## the aqueous conversion of [MoO(OH)3(H2O)] (distorted trigonal bipyramidal, doublet) to [MoO(OH)3(H2O)2] (octahedral, doublet), balanced by liquid water
PBE0-D3(BJ)/SMD//B3LYP-D4 with no outer waters results
remark: not checked against measurements
standard Gibbs energy change at 25 °C: 17.5 kJ/mol

## aqueous conversion of [Ni(C2H4NO2)(H2O)4]⁺ (octahedral, triplet, ligand bound by 1 O on N and 1 carbonyl O, protonated at amide N) to [Ni(C2H4NO2)(H2O)3]⁺ (square pyramidal, triplet, ligand bound by 1 O on N and 1 carbonyl O, protonated at amide N), balanced by liquid water; ligand, in any protonation state: acetohydroxamate
ωB97M-V/SMD//B3LYP-D4 with no outer waters results
remark: not checked against measurements; a structure keeps a stray imaginary mode
standard Gibbs energy change at 25 °C: 20.7 kJ/mol

## aqueous conversion of [Ti(C5H7O2)(OH)3(H2O)] (distorted octahedral, singlet, ligand bound by 2 carbonyl O) to [TiO(C5H7O2)(OH)(H2O)] (square pyramidal, singlet, ligand bound by 2 carbonyl O), balanced by liquid water; ligand, in any protonation state: acetylacetonate
PBE0-D3(BJ)/SMD//B3LYP-D4 with no outer waters results
remark: not checked against measurements
standard Gibbs energy change at 25 °C: 8.0 kJ/mol

## the aqueous conversion of [Sn(C2H4NO2)(H2O)2]⁺ (distorted seesaw, singlet, ligand bound by 1 amine N and 1 carboxyl O) to [Sn(C2H5NO2)(OH)(H2O)2]⁺ (seesaw, singlet, ligand bound by 1 carboxyl O, protonated at amine N), balanced by liquid water; ligand, in any protonation state: glycinate
PBE0-D3(BJ)/SMD//B3LYP-D4 with no outer waters results
remark: not checked against measurements
standard Gibbs energy change at 25 °C: 12.2 kJ/mol

## aqueous conversion of [Hf(O2)(OH)4(H2O)]²⁻ (distorted pentagonal bipyramidal, singlet, ligand bound by 2 O) to [Hf(HO2)(OH)5]²⁻ (octahedral, singlet, ligand bound by 1 O, protonated at O), balanced by liquid water; ligand, in any protonation state: peroxide
PBE0-D3(BJ)/SMD//B3LYP-D4 with no outer waters results
remark: not checked against measurements
standard Gibbs energy change at 25 °C: -1.5 kJ/mol

## aqueous conversion of [TiO(C3H2O4)(OH)2]²⁻ (distorted square pyramidal, singlet, ligand bound by 2 carboxyl O) to [TiO(C3H2O4)(OH)2(H2O)]²⁻ (octahedral, singlet, ligand bound by 2 carboxyl O), balanced by liquid water; ligand, in any protonation state: malonate
r2SCAN-D4/SMD//B3LYP-D4 with no outer waters results
remark: not checked against measurements
standard Gibbs energy change at 25 °C: 14.4 kJ/mol

## the aqueous conversion of [Sn(C2H4O7P2)(H2O)2]²⁻ (distorted seesaw, singlet, ligand bound by 2 phosphoryl O, protonated at alcohol O) to [Sn(C2H5O7P2)(OH)]²⁻ (trigonal pyramidal, singlet, ligand bound by 2 phosphoryl O, protonated at alcohol O and phosphoryl O), balanced by liquid water; ligand, in any protonation state: 1-hydroxyethane-1,1-diphosphonate
r2SCAN-D4/SMD//B3LYP-D4 with no outer waters results
remark: not checked against measurements
standard Gibbs energy change at 25 °C: -3.2 kJ/mol

## aqueous conversion of [CoF(H2O)5]⁺ (octahedral, quartet) to [CoF(H2O)4]⁺ (trigonal bipyramidal, quartet), any H2O consumed or released counted as liquid water
LC-ωPBE-D3(BJ)/SMD//B3LYP-D4 with no outer waters results
remark: not checked against measurements
standard Gibbs energy change at 25 °C: 10.5 kJ/mol

## aqueous conversion of [Hf(HO2)2(O2)(OH)2]²⁻ (distorted pentagonal bipyramidal, singlet, ligand bound by 4 O and 1 OH, protonated at O and coordinated O) to [Hf(HO2)(O2)2(OH)]²⁻ (pentagonal bipyramidal, singlet, ligand bound by 5 O and 1 OH, protonated at coordinated O), balanced by liquid water; ligand, in any protonation state: peroxide
r2SCAN-D4/SMD//B3LYP-D4 with no outer waters results
remark: not checked against measurements
standard Gibbs energy change at 25 °C: -1.5 kJ/mol

## aqueous conversion of [Hf(C3H2O4)(OH)4]²⁻ (octahedral, singlet, ligand bound by 2 carboxyl O) to [Hf(C3H2O4)(OH)4(H2O)]²⁻ (octahedral, singlet, ligand bound by 1 carboxyl O), balanced by liquid water; ligand, in any protonation state: malonate
r2SCAN-D4/SMD//B3LYP-D4 with no outer waters results
remark: not checked against measurements
standard Gibbs energy change at 25 °C: 28.3 kJ/mol

## aqueous conversion of [In(C4H3O4)(OH)(H2O)4]⁺ (octahedral, singlet, ligand bound by 1 carboxyl O, protonated at carboxyl O) to [In(C4H3O4)(OH)(H2O)3]⁺ (octahedral, singlet, ligand bound by 2 carboxyl O, protonated at carboxyl O), balanced by liquid water; ligand, in any protonation state: maleate
r2SCAN-D4/SMD//B3LYP-D4 with no outer waters results
remark: not checked against measurements
standard Gibbs energy change at 25 °C: 4.1 kJ/mol

## aqueous conversion of [In(C4H4O6)(OH)(H2O)2] (distorted octahedral, singlet, ligand bound by 1 alcohol OH and 2 carboxyl O, protonated at alcohol O and coordinated alcohol O) to [In(C4H4O6)(OH)(H2O)3] (octahedral, singlet, ligand bound by 1 alcohol OH and 1 carboxyl O, protonated at alcohol O and coordinated alcohol O), balanced by liquid water; ligand, in any protonation state: L-tartrate
r2SCAN-D4/SMD//B3LYP-D4 with no outer waters results
remark: not checked against measurements
standard Gibbs energy change at 25 °C: 6.1 kJ/mol

## aqueous conversion of [AsO2(HO2)2(OH)]²⁻ (trigonal bipyramidal, singlet, ligand bound by 2 O, protonated at O ×2) to [AsO2(HO2)(O2)]²⁻ (tetrahedral, singlet, ligand bound by 2 O, protonated at O), balanced by liquid water; ligand, in any protonation state: peroxide
PBE0-D3(BJ)/SMD//B3LYP-D4 with no outer waters results
remark: not checked against measurements
standard Gibbs energy change at 25 °C: 0.2 kJ/mol

## aqueous conversion of [SbF3(H2O)2] (roughly square pyramidal, singlet) to [SbF3] (trigonal pyramidal, singlet), any H2O consumed or released counted as liquid water
LC-ωPBE-D3(BJ)/SMD//B3LYP-D4 with no outer waters results
remark: not checked against measurements
standard Gibbs energy change at 25 °C: -11.4 kJ/mol

## aqueous conversion of [GaF4(H2O)2]⁻ (octahedral, singlet) to [GaF4]⁻ (tetrahedral, singlet), any H2O consumed or released counted as liquid water
ωB97M-V/SMD//B3LYP-D4 with no outer waters results
remark: not checked against measurements
standard Gibbs energy change at 25 °C: -16.4 kJ/mol

## aqueous conversion of [Ni(C2H2O2S)(H2O)4] (octahedral, triplet, ligand bound by 1 carboxyl O and 1 thiol S) to [Ni(C2H2O2S)(H2O)3] (trigonal bipyramidal, triplet, ligand bound by 1 carboxyl O and 1 thiol S), balanced by liquid water; ligand, in any protonation state: thioglycolate
LC-ωPBE-D3(BJ)/SMD//B3LYP-D4 with no outer waters results
remark: not checked against measurements
standard Gibbs energy change at 25 °C: 0.9 kJ/mol

## aqueous conversion of [Ru(C6H15NO3)(H2O)3]³⁺ (octahedral, doublet, ligand bound by 2 alcohol OH and 1 amine N, protonated at alcohol O and coordinated alcohol O ×2) to [Ru(C6H16NO3)(OH)(H2O)4]³⁺ (octahedral, doublet, ligand bound by 1 alcohol OH, protonated at alcohol O ×2, amine N and coordinated alcohol O), balanced by liquid water; ligand, in any protonation state: triethanolamine
LC-ωPBE-D3(BJ)/SMD//B3LYP-D4 with no outer waters results
remark: not checked against measurements
standard Gibbs energy change at 25 °C: 42.2 kJ/mol

## the aqueous conversion of [Fe(CN)3(H2O)3]⁻ (octahedral, quintet, ligand bound by 3 C) to [Fe(CN)3(H2O)3]⁻ (octahedral, singlet, ligand bound by 3 C), ligand, in any protonation state: cyanide
PBE0-D3(BJ)/SMD//B3LYP-D4 with no outer waters results
remark: not checked against measurements; a species may have a lower form
standard Gibbs energy change at 25 °C: 33.2 kJ/mol

## aqueous conversion of [TiO(C4H2O4)(H2O)3] (distorted octahedral, singlet, ligand bound by 2 carboxyl O) to [TiO(C4H3O4)(OH)(H2O)3] (octahedral, singlet, ligand bound by 1 carboxyl O, protonated at carboxyl O), balanced by liquid water; ligand, in any protonation state: maleate
r2SCAN-D4/SMD//B3LYP-D4 with no outer waters results
remark: not checked against measurements
standard Gibbs energy change at 25 °C: 3.1 kJ/mol

## aqueous conversion of [TaO(C2HO4)(C2O4)(H2O)2] (pentagonal bipyramidal, singlet, ligand bound by 4 carboxyl O, protonated at carboxyl O) to [Ta(C2O4)2(OH)(H2O)] (octahedral, singlet, ligand bound by 4 carboxyl O), balanced by liquid water; ligand, in any protonation state: oxalate
r2SCAN-D4/SMD//B3LYP-D4 with no outer waters results
remark: not checked against measurements
standard Gibbs energy change at 25 °C: -3.2 kJ/mol

## aqueous conversion of [Co(CHN4)(H2O)5]⁺ (octahedral, quartet, ligand bound by 1 ring N) to [Co(CHN4)(H2O)4]⁺ (trigonal bipyramidal, quartet, ligand bound by 1 ring N), balanced by liquid water; ligand, in any protonation state: tetrazolate
r2SCAN-D4/SMD//B3LYP-D4 with no outer waters results
remark: not checked against measurements
standard Gibbs energy change at 25 °C: 19.8 kJ/mol

## aqueous conversion of [VCl2(OH)(H2O)3]⁺ (octahedral, doublet) to [VCl2(OH)(H2O)2]⁺ (trigonal bipyramidal, doublet), any H2O consumed or released counted as liquid water
r2SCAN-D4/SMD//B3LYP-D4 with no outer waters results
remark: not checked against measurements
standard Gibbs energy change at 25 °C: 21.3 kJ/mol

## aqueous conversion of [YF3(OH)(H2O)2]⁻ (distorted octahedral, singlet) to [YF3(OH)(H2O)]⁻ (trigonal bipyramidal, singlet), any H2O consumed or released counted as liquid water
ωB97M-V/SMD//B3LYP-D4 with no outer waters results
remark: not checked against measurements
standard Gibbs energy change at 25 °C: 6.7 kJ/mol

## aqueous conversion of [Bi(C2H3O2)(H2O)6]²⁺ (dodecahedral, singlet, ligand bound by 2 carboxyl O) to [Bi(C2H3O2)(H2O)7]²⁺ (square antiprismatic, singlet, ligand bound by 1 carboxyl O), balanced by liquid water; ligand, in any protonation state: acetate
PBE0-D3(BJ)/SMD//B3LYP-D4 with no outer waters results
remark: not checked against measurements
standard Gibbs energy change at 25 °C: 15.7 kJ/mol